DFT results

* amorphous InZnO_x (In/Zn = 5/1), O atom (bonded to 3 In and 1 Zn; 2.93 Å from the defect) at interstitial H (charge +1; as a hydroxyl; nearest metals In at 2.4 Å, In at 2.6 Å, Zn at 2.8 Å, In at 2.8 Å and In at 2.8 Å): r2SCAN (remark: such values missed their lab check; a learned potential made the glass) oxygen-17 quadrupolar coupling C_Q -1.49 MHz, ηQ 0.69
* amorphous InGaZnO_x (In/Ga/Zn molar ratio 2/1/3), O atom (bonded to 1 In, 1 Ga and 1 Zn; 3.98 Å from the defect) at two interstitial H from a split H2 (charge 0; as one H on metal and a hydroxyl; the metals nearest to either H are Zn at 1.7 Å, Zn at 1.8 Å, Zn at 2.2 Å, In at 2.6 Å and In at 2.8 Å): HSE06 on r2SCAN geometries (remark: such values missed their lab check; a learned potential made the glass; the sign means little, as η is near 1) oxygen-17 quadrupolar coupling C_Q -4.45 MHz
* amorphous In-Ga oxide (In:Ga = 1:5), O atom (bonded to 1 In and 3 Ga at 1.91 to 2.55 Å), defect-free, quenched sample 5: r2SCAN (remark: such values missed their lab check; a learned potential made the glass) oxygen-17 quadrupolar coupling C_Q 2.49 MHz, ηQ 0.35
* amorphous In-Ga oxide (In:Ga = 2:1), O atom (bonded to 2 In and 2 Ga; 3.85 Å from the defect) at interstitial H (charge -1; as H on metal; nearest metals In at 1.8 Å, In at 2.0 Å, In at 3.0 Å, In at 3.4 Å and Ga at 3.5 Å): LAK on r2SCAN geometries (remark: such values missed their lab check; a learned potential made the glass; usually not the lowest form at this charge; includes a lasting rearrangement of the glass) oxygen-17 quadrupolar coupling C_Q -2.01 MHz
* amorphous InZnO_x (In/Zn = 1/2), O atom (bonded to 1 In and 3 Zn; 3.65 Å from the defect) at an O vacancy (charge +2; the missing O was bonded to 2 In and 2 Zn; nearest metals Zn at 2.3 Å, Zn at 2.3 Å, In at 2.7 Å, In at 3.0 Å and Zn at 3.0 Å): LAK on r2SCAN geometries (remark: such values missed their lab check; a learned potential made the glass) oxygen-17 quadrupolar coupling C_Q -2.50 MHz
* amorphous In-Ga-Zn oxide (In:Ga:Zn = 3:1:2), O atom (neighbours Ga at 1.83 Å (which has 4 O), Zn at 1.90 Å (4 O), In at 2.15 Å (5 O); 3.08 Å from the defect) at interstitial H (charge -1; as H on metal; nearest metals Zn at 1.6 Å, Zn at 1.8 Å, Zn at 3.0 Å, Zn at 3.6 Å and Ga at 3.7 Å): r2SCAN (remark: such values missed their lab check; a learned potential made the glass; usually not the lowest form at this charge; includes a lasting rearrangement of the glass) oxygen-17 quadrupolar coupling C_Q 5.28 MHz, ηQ 0.57
* amorphous InZnO_x (In/Zn = 1/1), O atom (bonded to 4 In; 3.01 Å from the defect) at an O vacancy with one H 4.6 Å away (charge -1; as H on metal; the missing O was bonded to 3 In and 1 Zn; the metals nearest to the vacant site are In at 1.7 Å, In at 2.3 Å, In at 2.5 Å, In at 2.5 Å and Zn at 3.5 Å): r2SCAN (remark: such values missed their lab check; a learned potential made the glass; it may ionize in a larger cell; metals trap two of the electrons, and in HSE06 such forms are almost never as stable as charge +1) oxygen-17 quadrupolar coupling C_Q 1.71 MHz, ηQ 0.64
* amorphous GaZnO_x (Ga/Zn = 1/1), O atom (bonded to 1 Ga and 2 Zn at 1.81 to 1.98 Å), defect-free quenched configuration #4: r2SCAN (remark: such values missed their lab check; a learned potential made the glass) oxygen-17 quadrupolar coupling C_Q 5.25 MHz, ηQ 0.72
* amorphous InGaZnO_x (In/Ga/Zn molar ratio 1/1/4), O atom (bonded to 2 In and 2 Zn; 2.58 Å from the defect) at an O vacancy (charge +2; the missing O was bonded to 1 In, 1 Ga and 2 Zn; nearest metals Zn at 2.6 Å, In at 2.6 Å, Ga at 2.7 Å, Zn at 2.8 Å and Ga at 3.2 Å): LAK on r2SCAN geometries (remark: such values missed their lab check; a learned potential made the glass) oxygen-17 quadrupolar coupling C_Q -2.77 MHz
* amorphous InGaZnO_x (In/Ga/Zn molar ratio 3/2/1), O atom (bonded to 2 In and 1 Zn at 1.89 to 2.07 Å), defect-free quenched configuration #8: HSE06 on r2SCAN geometries (remark: such values missed their lab check; a learned potential made the glass) oxygen-17 quadrupolar coupling C_Q 4.41 MHz
* amorphous GaZnO_x (Ga/Zn = 1/5), O atom (bonded to 1 Ga and 3 Zn; 3.58 Å from the defect) at an O vacancy holding two H (charge +2; as one H on metal and a hydroxyl; the missing O was bonded to 2 Ga and 1 Zn; nearest metals Ga at 1.7 Å, Zn at 2.0 Å, Ga at 2.9 Å, Zn at 3.0 Å and Ga at 3.3 Å): HSE06 on r2SCAN geometries (remark: such values missed their lab check; a learned potential made the glass) oxygen-17 quadrupolar coupling C_Q 2.17 MHz
* amorphous InZnO_x (In/Zn = 2/1), O atom (bonded to 3 In and 1 Zn at 2.03 to 2.31 Å), defect-free quenched configuration #4: HSE06 on r2SCAN geometries (remark: such values missed their lab check; a learned potential made the glass) oxygen-17 quadrupolar coupling C_Q 3.06 MHz
* amorphous InGaZnO_x (In/Ga/Zn molar ratio 5/1/6), O atom (bonded to 2 In, 1 Ga and 1 Zn; 2.63 Å from the defect) at an O vacancy with one H 2.5 Å away (charge -1; as H on metal; the missing O was bonded to 3 In; the metals nearest to the vacant site are In at 1.9 Å, In at 2.2 Å, In at 2.4 Å, In at 2.5 Å and Ga at 3.6 Å): r2SCAN (remark: such values missed their lab check; a learned potential made the glass; it may ionize in a larger cell; metals trap two of the electrons, and in HSE06 such forms are almost never as stable as charge +1; includes a lasting rearrangement of the glass) oxygen-17 quadrupolar coupling C_Q 1.81 MHz, ηQ 0.82
* amorphous InGaZnO_x (In/Ga/Zn molar ratio 1/4/1), O atom (bonded to 2 Ga and 1 Zn at 1.83 to 1.94 Å), defect-free quenched configuration #6: HSE06 on r2SCAN geometries (remark: such values missed their lab check; a learned potential made the glass) oxygen-17 quadrupolar coupling C_Q 5.05 MHz
* amorphous InGaO_x (In/Ga = 3/1), O atom (bonded to 3 In; 2.96 Å from the defect) at an O vacancy with one H 3.6 Å away (charge -1; as H on metal; the missing O was bonded to 3 In and 1 Ga; the metals nearest to the vacant site are Ga at 1.3 Å, In at 1.7 Å, In at 2.6 Å, In at 2.6 Å and In at 3.7 Å): HSE06 on r2SCAN geometries (remark: such values missed their lab check; a learned potential made the glass; metals trap two of the electrons, and in HSE06 such forms are almost never as stable as charge +1) oxygen-17 quadrupolar coupling C_Q 5.02 MHz
* amorphous InGaZnO_x (In/Ga/Zn molar ratio 1/2/1), O atom (bonded to 2 In and 2 Ga; to 1 In and 2 Ga without the defect; 3.38 Å from the defect) at an O vacancy (charge +2; the missing O was bonded to 1 In, 1 Ga and 1 Zn; nearest metals Ga at 1.9 Å, Zn at 2.1 Å, In at 3.0 Å, In at 3.1 Å and In at 3.4 Å): r2SCAN (remark: such values missed their lab check; a learned potential made the glass; the structure isn't a minimum in HSE06; includes a lasting rearrangement of the glass) oxygen-17 quadrupolar coupling C_Q 3.12 MHz, ηQ 0.34
* amorphous InGaZnO_x (In/Ga/Zn molar ratio 2/3/1), O atom (bonded to 1 In and 2 Ga; to 2 In and 1 Ga without the defect; 2.82 Å from the defect) at interstitial H (charge -1; as a hydroxyl; nearest metals Ga at 2.3 Å, Ga at 2.4 Å, In at 2.7 Å, In at 2.8 Å and In at 3.0 Å): HSE06 on r2SCAN geometries (remark: such values missed their lab check; a learned potential made the glass; metals trap two of the electrons, and in HSE06 such forms are almost never as stable as charge +1; includes a lasting rearrangement of the glass) oxygen-17 quadrupolar coupling C_Q 5.36 MHz
* amorphous InGaO_x (In/Ga = 1/2), O atom (bonded to 1 In and 2 Ga; 3.15 Å from the defect) at interstitial H (charge -1; as H on metal; nearest metals Ga at 1.6 Å, Ga at 1.8 Å, Ga at 2.9 Å, Ga at 3.1 Å and In at 3.2 Å): LAK on r2SCAN geometries (remark: such values missed their lab check; a learned potential made the glass; usually not the lowest form at this charge; includes a lasting rearrangement of the glass) oxygen-17 quadrupolar coupling C_Q 6.10 MHz
* amorphous InGaZnO_x (In/Ga/Zn molar ratio 4/1/1), O atom (bonded to 3 In at 2.05 to 2.06 Å), defect-free quenched configuration #5: r2SCAN (remark: such values missed their lab check; a learned potential made the glass) oxygen-17 quadrupolar coupling C_Q 5.24 MHz, ηQ 0.32
* amorphous GaZnO_x (Ga/Zn = 2/1), O atom (bonded to 3 Ga; 3.26 Å from the defect) at interstitial H (charge -1; as a hydroxyl; nearest metals Ga at 2.4 Å, Ga at 2.6 Å, Ga at 2.8 Å, Ga at 2.9 Å and Ga at 3.1 Å): LAK on r2SCAN geometries (remark: such values missed their lab check; a learned potential made the glass; metals trap two of the electrons) oxygen-17 quadrupolar coupling C_Q 4.88 MHz
* amorphous GaZnO_x (Ga/Zn = 5/1), O atom (bonded to 3 Ga; 3.00 Å from the defect) at interstitial H (charge +1; as a hydroxyl; nearest metals Ga at 2.4 Å, Ga at 2.4 Å, Ga at 2.8 Å, Ga at 3.0 Å and Ga at 3.1 Å): r2SCAN (remark: such values missed their lab check; a learned potential made the glass) oxygen-17 quadrupolar coupling C_Q 4.04 MHz, ηQ 0.69
* amorphous InGaZnO_x (In/Ga/Zn molar ratio 1/3/2), O atom (bonded to 2 Ga and 1 Zn at 1.84 to 1.90 Å), defect-free quenched configuration #8: HSE06 on r2SCAN geometries (remark: such values missed their lab check; a learned potential made the glass) oxygen-17 quadrupolar coupling C_Q 5.92 MHz
* amorphous In2O3, O atom (bonded to 3 In; 3.06 Å from the defect) at an O vacancy (charge +2; the missing O was bonded to 3 In; nearest metals In at 2.3 Å, In at 2.3 Å, In at 2.6 Å, In at 3.0 Å and In at 3.5 Å): HSE06 on r2SCAN geometries (remark: such values missed their lab check; a learned potential made the glass; includes a lasting rearrangement of the glass) oxygen-17 quadrupolar coupling C_Q 3.46 MHz
* amorphous InGaZnO_x (In/Ga/Zn molar ratio 10/1/1), O atom (bonded to 3 In; 3.51 Å from the defect) at an O vacancy holding two H (charge 0; as two H on metals; the missing O was bonded to 2 In and 1 Ga; nearest metals In at 1.8 Å, In at 2.1 Å, Ga at 2.9 Å, In at 3.2 Å and In at 3.5 Å): r2SCAN (remark: such values missed their lab check; a learned potential made the glass) oxygen-17 quadrupolar coupling C_Q 4.91 MHz, ηQ 0.70